the 3R-CuRhO2 (11-20) surface (9.2 Å thick film) was studied in DFT (PBEsol), where its electron affinity equals 4.59 eV.
Within r2SCAN meta-GGA, As2 Ga1 In3 P1 Sb1 [Pm] (remark: doubtful: it includes the strain energy of another functional's geometry) is found to have an energy of mixing from In4PAs2Sb and Ga4PAs2Sb in the Pmm2 structure of 11.40 meV/atom.
the Hf1 Zr1 (11-20) surface [P-6m2] (12.9 Å thick film) was studied in DFT (PBE), where its surface energy equals 1.74 J/m2.
The (311) surface of NiAs2 [Fm-3m] (8.8 Å film) was studied in RPBE, where its density of states within about 0.2 eV of the Fermi level equals 0.520 states/eV per atom.